First-principles data

Crystal, Space group, Case, Theory, Remark, Result
WSnO₅, I4mm, on the lattice of VWO5, PBE, -, average nearest-neighbor distance ⟨d_NN⟩ 1.813 Å; mean bond length between the Sn site and its 5 nearest neighbours 1.909 Å
PbGeO₂, Cmc2₁, -, PBE, -, atomic volume 17.5 A^3/atom
La₂SO₆, C2/c, -0.8% biaxial strain in the (010) plane, PBE, -, atomic volume 13.9 A^3/atom
H₂SeO₃, P1, at 6 GPa, PET-MAD-S 1.6+D3(BJ) (machine-learned potential), -, atomic volume 8.9 A^3/atom
SnZnCdO₄, Pmc2₁, -, PBEsol, -, formation energy per atom -1.45 eV atom⁻¹
WV2MoO10, -, "sheet, +1% biaxial strain in its plane", PBE, -, electron affinity χ 5.44 eV
Zn₂SSe, Cm, -0.5% biaxial strain in the (100) plane, r2SCAN, -, hole conductivity effective mass (directional harmonic mean) 0.341 m₀
ZrHfN₂, P6̄m2, -, LDA, -, mean density of states in a window of roughly ±0.2 eV centred on E_F 0.253 states/eV per atom
Sn₃GeTe₄, Pm3̄m, -, PBE, -, density 6.180 g/cc; average nearest-neighbor distance ⟨d_NN⟩ 3.160 Å; a 6.319 Å; mean bond length between the Ge site and its 6 nearest neighbours 3.160 Å
CuCsO, I4/mmm, -, PBEsol+U, -, computed bandgap 1.56 eV
HfWSTe₃, -, sheet, LDA, doubtful, workfunction 5.17 eV
spinel GeNi₂O₄, -, -, PBEsol, doubtful, mean bond length between the Ge site and its 4 nearest neighbours 1.810 Å